First-principles data

Crystal	Symmetry	System	Method	Remark	Result
gaseous W(PF3)4⁺	-	doublet, cation of: tetrakis(trifluorophosphine)tungsten	ωB97X-D3(BJ)	-	zero-point energy correction 1.202 eV
a-ZrO2 on a-Al2O3	-	Zr atom (bonded to 6 O at 2.02 to 2.27 Å; 4.2 Å from the defect's centre; 4.9 Å into the amorphous ZrO2 from the interface) at interstitial H (charge +1; 2.4 Å into the amorphous ZrO2 from the interface) in a stack	PBEsol ΔSCF on HSE06 geometries	atoms' shifts narrowly missed their lab check; one small model of the interface	Zr 3d CLS vs. the same atom with the defect absent 0.12 eV; Zr 3d chemical shift due to initial-state effects, relative to the same atom in the defect-free system 0.12 eV; screening part of the defect-induced Zr 3d core-level shift (same atom, with vs. without the defect) 0.00 eV
amorphous InGaZnO4 (cooled at 3 K/ps)	-	H atom (neighbours Zn at 1.82 Å (which has 4 O), In at 1.93 Å (4 O); nearest O at 2.53 and 2.54 Å) at an O vacancy with one H 2.2 Å away (charge -1; as H on metal; the missing O was bonded to 1 In, 1 Ga and 2 Zn; the metals nearest to the vacant site are Ga at 1.7 Å, Zn at 1.8 Å, Zn at 2.3 Å, In at 2.4 Å and Zn at 2.9 Å)	DFT-r2SCAN	such values missed their lab check, which had only other elements; a learned potential made the glass; metals trap two of the electrons, and in HSE06 such forms are almost never as stable as charge +1	²H NMR quadrupolar coupling parameter C_Q -0.030 MHz; asymmetry parameter η of the electric field gradient tensor 0.82
amorphous SiO2 (OH/Si = 1/6, modeled as Si36O75H6)	-	reaction Si-O + CH3OH → Si-OCH3 + H-O of one molecule with one Si-O bond, for one 1.63 Å Si–O bond chosen for its low-energy transition state, attacked Si coordinated by 4 O, leaving O by 2 Si, Si–O–Si angle 136°	r2SCAN on r2SCAN+rVV10 geometries	barely checked against measurements; the glass is a bond-switching model; probably about 0.2 eV too low, to judge by coupled cluster on molecules	TS energy (relative to the isolated molecule and bare glass) 0.73 eV
zinc-blende GaSb	F-43m	S on Sb's site, charge +1, no free-carrier scattering, 1e20 defects/cm³	PBEsol (partly with r2SCAN force constants) + T-matrix and Boltzmann transport	the same calculation in r2SCAN missed its lab check on dopants that give free carriers; the defect's scattering is probably a little low; the host's gap nearly or wholly closes in this functional	decrease in the lattice contribution to the thermal conductivity at 300 K 28 %; Δ(1/κ) at 300 K 13 m K/kW
V_O–2H complex near the interface of a-Al2O3 on a-SiO2	-	a-Al2O3 side of interface 1, d = 2.6 Å	DFT-r2SCAN	one site in one model; a metastable level in HSE06; the passivant doesn't stay bonded at the defect; an unsure charge correction; the same calculation in HSE06 missed its lab check	(+4/+3) charge transition level above the VBM of amorphous Al2O3 2.45 eV
a-Ga-Zn-O (cation ratio Ga:Zn = 5:1)	-	Ga atom (bonded to 4 O; 3.78 Å from the defect) at an O vacancy holding one H (charge +1; as H on metal; the missing O was bonded to 3 Ga; nearest metals Ga at 1.7 Å, Ga at 1.8 Å, Ga at 2.6 Å, Ga at 3.3 Å and Ga at 3.4 Å)	LAK on r2SCAN geometries	such values missed their lab check; a learned potential made the glass; includes a lasting rearrangement of the glass	⁷¹Ga quadrupole coupling constant (C_Q) -20.8 MHz
atomic Ir adsorbed on Al/Ir-terminated IrAl(110) precovered with 3.9 I per nm²	-	slab cell with a surface area of 1.02 nm²	rev-vdW-DF2	this method missed its lab check on clean surfaces	ΔE_f (reference: Ir(s)) 1.38 eV; adsorption energy penalty vs. the clean surface (positive = weaker binding) -0.32 eV
bare monoclinic HfO2(-111)	-	reaction InMe3 → InMe2* + Me* (dissociative adsorption), 1.31 nm² cell	rev-vdW-DF2//r2SCAN+rVV10	not checked against measurements	pre-reaction adsorption energy (negative = energetically favorable) -1.23 eV; ΔE from reactants at infinite separation to product -1.10 eV
polar o-phase (Pca21) Hf0.5Zr0.5O2(001) with RuAl(110) top and bottom contacts shorted together	-	8 cation planes thick, ordered alloy, CsCl-type RuAl strained to fit the film, abrupt single-domain model, polarization counted from cubic fluorite, with 1/2 O added for each outermost cation at its top interface	PBEsol on r2SCAN+rVV10 geometries	not checked against measurements	average electron barrier of the two contacts, poled up minus poled down -0.02 eV; [E(P↑) − E(P↓)]/A -0.25 J/m²
amorphous In-Ga-Zn oxide (In:Ga:Zn = 2:1:3)	-	O atom (bonded to 1 In and 3 Zn; 3.22 Å from the defect) at an O vacancy (charge 0; the missing O was bonded to 2 In, 1 Ga and 1 Zn; nearest metals In at 1.7 Å, Zn at 1.9 Å, Ga at 2.1 Å, In at 2.7 Å and Zn at 3.7 Å)	DFT-r2SCAN	not checked against measurements; a learned potential made the glass; with the core hole its sign may differ	initial-state O 1s core-level binding energy shift relative to the O average in the defect-free film -0.13 eV; initial-state contribution to the O 1s binding energy shift, referenced to the same atom with no defect present -0.21 eV
(0001) surface of GaN, hydrogen-terminated away from the reaction site	-	reaction N2H4(g) + CH3* → N2H3* + CH4(g) (exchange with a surface group; the molecule's H atom bonds to the surface group's C atom, and the rest of the molecule stays on the surface) at a surface Ga atom, H adatoms at 0.75 per surface atom, one of them on an adjacent Ga, 1.05 nm² cell	transition-state theory on rev-vdW-DF2//r2SCAN+rVV10	not checked against measurements	decadic logarithm of the rate per available site in 1/s, from the gas phase over the barrier, at 1 Torr and 700 °C 3.9; decadic logarithm of the rate per available site in 1/s, from the gas phase over the barrier, at 1 Torr and 900 °C 3.3; decadic logarithm of the rate per available site in 1/s, from the gas phase over the barrier, at 1 Torr and 1100 °C 3.0; log10[k(700 °C)/s⁻¹], starting from the adsorbed state 6.4; log10[k(900 °C)/s⁻¹], starting from the adsorbed state 7.6; log10[k(1100 °C)/s⁻¹], starting from the adsorbed state 8.4
amorphous In-Ga-Zn-O (In:Ga:Zn = 5:1:3)	-	O atom (neighbours Ga at 1.90 Å (which has 4 O), Zn at 1.91 Å (4 O), In at 2.13 Å (6 O), Ga at 2.25 Å (5 O)), defect-free quenched configuration #6, spectral broadening 1 eV, measured ZnO peak used as the energy calibration standard	r2SCAN with half a core hole	not checked against measurements; a learned potential made the glass	peak absorption cross section at the oxygen K edge (1st peak out of 3) 0.86 Mb; O K-edge XAS peak cross-section (peak 2 of 3) 1.39 Mb; O K-edge XANES peak cross-section (peak 3 of 3) 0.37 Mb
amorphous In-Ga-Zn-O (In:Ga:Zn = 3:2:1)	-	O atom (bonded to 4 In at 2.10 to 2.33 Å), quenched sample no. 6, free of defects	HSE06 on r2SCAN geometries	such values missed their lab check; a learned potential made the glass; the sign means little, as η is near 1	¹⁷O QCC (C_Q) -2.13 MHz
elementary step HCHO* ⟶ CH2* + O* on an Ir(111) surface precovered with hexafluoroacetylacetonate at 1.9 nm⁻²	-	1.61 nm² cell, hfac: hexafluoroacetylacetonate	optB88-vdW//rev-vdW-DF2	the same calculation in rev-vdW-DF2 missed its lab check on clean surfaces' barriers; the clean surface's cell may differ in width	coverage-induced shift of the transition-state energy from its clean-surface value, both relative to the gas phase 0.24 eV
SiO2/GaN(1-100)	-	Ga atom (bonded to 3 N at 1.98 to 2.03 Å and 1 Ga at 2.62 Å; 1.8 Å from the defect's centre; 3.8 Å into the GaN from the interface) at an N vacancy (charge -1; 4.4 Å into the GaN from the interface) in a stack	PBEsol ΔSCF on HSE06 geometries	atoms' shifts narrowly missed their lab check; one small model of the interface	Ga 2p core-level shift relative to the mean binding energy inside defect-free GaN -0.90 eV; initial-state Ga 2p CLS vs. the mean line of the defect-free GaN interior -0.44 eV; final-state shift ΔE_fin(Ga 2p) relative to the defect-free GaN interior mean -0.46 eV
Mn_4 cluster on the clean distorted cubic TaN(100) surface	-	most stable structure located, not reacted with the substrate	r2SCAN+rVV10	this method missed its lab check; rests on an intact structure that is metastable against reacting with the surface; the slab's magnetism may be an artefact; a soft, vacancy-free slab, unlike the real crystal	E_b/n relative to isolated adatoms (positive = attractive) 0.53 eV; detachment energy of one atom to an isolated adatom 0.55 eV
reaction Co(Me-amd)2(g) + 2/3 Si3H8(g) → CoSi2(s) + 2 CH3CHNCH3(g) + 2 HCN(g) + 11/3 H2(g)	-	Me-amd: N,N'-dimethylacetamidinate	r2SCAN+rVV10//rev-vdW-DF2	this method missed its lab check, putting depositions too far uphill	reaction energy from total electronic energies 1.40 eV; reaction free energy ΔG(T = 200 °C, p_i = 1 bar for each gas) -2.75 eV; reaction free energy ΔG(T = 300 °C, p_i = 1 bar for each gas) -3.49 eV; reaction free energy ΔG(T = 400 °C, p_i = 1 bar for each gas) -4.23 eV
reaction Ni(dmap)2* + H* → Ni(dmap)* + Hdmap* on Ni/Si-terminated NiSi(111) precovered with 2.6 H per nm²	-	1.54 nm² cell, Hdmap: 1-dimethylamino-2-propanol, dmap: 1-dimethylamino-2-propoxide	rev-vdW-DF2	this method missed its lab check on clean surfaces' barriers; the layer rearranges into a higher form than its reference, and a lower one may exist; the barrier may be far too high, as the path may not begin at the reactant's lowest pose; the barrier may be too low, as DFT didn't follow the whole path	E_a relative to separately adsorbed reactants 2.44 eV
wurtzite AlN(0001) sandwiched between short-circuited Ru(0001) electrodes	-	8 cation planes thick, hcp Ru strained to fit the film, abrupt single-domain model, with 1/3 N removed for each outermost cation at its top interface, polarized toward the top interface	PBEsol on r2SCAN+rVV10 geometries	not checked against measurements; a band edge may be pinned at the Fermi level; sensitive to the k-mesh in the reference capacitor	change in electron barrier height at the top interface relative to the stoichiometric interface -2.53 eV
Mg-substituted GaP (F-43m, Ga-site dopant fraction 6.25%, dopant concentration 1.5×10²¹ cm⁻³)	-	periodic dopants in charge state q = 0, undoped lattice parameters from r2SCAN, w/o SOC	TASK on r2SCAN geometries	not checked against measurements	doping-induced valence band edge shift (aligned at the host cores) 0.093 eV; spectral weight P_Km(k) of the valence band edge state 96 %; Mg share of the VB edge 0.7 %; CBM energy of the doped crystal relative to the pristine CBM, after alignment at the host cores 0.106 eV; Bloch character retained by the conduction band edge 96 %; atom-projected weight of Mg at the conduction band edge E_C 0.5 %
H-passivated Ge(110) slab, one H per top Ge atom, with 4.4 HCl per square nanometre adsorbed on it	-	removal of one surface atom as GeHCl2(g), 1.36 nm² slab cell	rev-vdW-DF2//r2SCAN+rVV10	not checked against measurements; a rebuilt layer, which a real surface needn't reach; an upper bound	removal energy at the easiest site found, with any ligands taken from the surface 2.66 eV
4H-SiC	-	chromium substitutional on carbon, 4H, C(k) site, q = +1, 3 unpaired electrons, off-center Cr resembling an interstitial-vacancy pair	r2SCAN + T-matrix	not checked against measurements; the defect's scattering is probably a little low; a charged defect's resonance can depend on the cell's size; leaves out scattering by the defect's spin or reorientation	lowest-lying phonon scattering resonance frequency, phase-shift derived, sharp or broad 4.5 THz
solid CuCl	F-43m	etch reaction CuCl(s) + iPrOH(g) → Cu(OiPr)(g) + HCl(g)	rev-vdW-DF2//r2SCAN+rVV10	only r2SCAN+rVV10 has a lab check's verdict	overall reaction energy per removed atom 3.36 eV
H⁺ release from [Sc(C2H7O7P2)(H2O)6]²⁺ yielding [Sc(C2H6O7P2)(H2O)5]⁺ + H2O in water	-	ligand, in any protonation state: 1-hydroxyethane-1,1-diphosphonate	ωB97M-V/SMD//B3LYP-D4 with no outer waters and a literature proton hydration energy	this method missed its lab check; the method's mean absolute error on like measurements is 4.1 log units	dissociation constant (pKa, 25 °C) -6.7; ΔG° of reaction at 25 °C -38.4 kJ/mol
Ta	Im-3m	randomly placed W atoms on Ta sites, 25.0 per 100 lattice sites	DFT-PBEsol	-	root mean square deviation (RMSD) of atomic positions from the lattice sites 0.04 Å; maximum principal strain of any cell against the equal-volume ideal crystal, uncertainty up to 2 percentage points 0.2 %
five-coordinate site of α-AlF3(01-12)	-	ligand transfer F* + B(CH3)3 → CH3* + BF(CH3)2, which hands CH3 to a top Al atom (originally bonded to 5 F), 1.92 nm² slab cell	transition-state theory on r2SCAN+rVV10	this method missed its lab check on barriers; the products lie above the transition state	log10 of the kinetic constant in s⁻¹ for the adsorbed molecule passing over the barrier at 150 °C 4.8; log10 of the kinetic constant in s⁻¹ for the adsorbed molecule passing over the barrier at 250 °C 6.3; log10 of the kinetic constant in s⁻¹ for the adsorbed molecule passing over the barrier at 350 °C 7.3
Ti-substituted 2H-WSe2 (P63/mmc, 12.5% of the W sublattice, 2.0×10²¹ dopants/cm³)	-	bulk layered compound, periodic impurities in the neutral charge state, lattice vectors from r2SCAN+rVV10 before doping, SOC off	r2SCAN on r2SCAN+rVV10 geometries	not checked against measurements; its carriers are neither clearly free nor bound; the valence band edge is ill-defined	shift of the lowest VBM sublevel (doped − undoped) -0.640 eV; spectral weight w of the lowest-lying state split from the VB edge 15 %; doping-induced shift of the second-lowest sublevel of the split valence band edge 0.371 eV; spectral weight of the second-lowest sublevel of the split valence band edge 83 %
IrSi	Pnma	Zr on Si's site	DFT-r2SCAN	-	q_Bader(Zr) 1.81 e; atomic magnetic moment of zirconium 0 Bohr magnetons; relaxation volume 10.2 Å³; shortest Zr-Ir interatomic distance 2.56 Å; shortest Zr-Si interatomic distance 2.89 Å
zircon-type ZrSiO4	-	yttrium-aluminum pair (Y_{Zr}–Al_{Si}), charge -1, spin 1/2, about Cs symmetry, nucleus: Al with 4 O at 1.70 to 1.80 Å, part of the defect, 1.8 Å from the atom with the most spin	DFT-HSE06	-	local spin population from Voronoi analysis -0.004 electrons; l = 0 projected spin population in the atom's PAW sphere -0.003 electrons; p-orbital spin population in the atom's PAW sphere -0.006 electrons; d contribution to the site's PAW-sphere spin magnetisation 0.001 electrons
gaseous NbO2Br	-	name: bromodioxoniobium	binary-encounter-Bethe (BEB) theory on G0W0 levels//ωB97X-D3(BJ)	not checked against measurements	total EI cross section (12 eV) 0.262 Å²; total EI cross section (15 eV) 1.82 Å²; total EI cross section (20 eV) 4.56 Å²; total EI cross section (30 eV) 8.03 Å²; total EI cross section (50 eV) 10.9 Å²; total EI cross section (70 eV) 11.6 Å²
HfS2 in space group P-3m1 doped to 3.1×10²⁰ cm⁻³ with Br on the S sublattice (1.04% of sites)	-	bulk layered compound, periodic impurities in the neutral charge state, lattice vectors from r2SCAN+rVV10 before doping, SOC off	LAK on r2SCAN+rVV10 geometries	not checked against measurements	ε_F − ε_c for the undoped host with a jellium background at matched electron concentration 0.072 eV